Simulation summary

r²SCAN run on tetragonal TiCu₅Ga₂ [P4/mmm] finished: volume = 12.8 Å³/atom
r2SCAN+rVV10 run on monoclinic RbHgI₆ [C2/m] finished: volume = 46.3 Å³/atom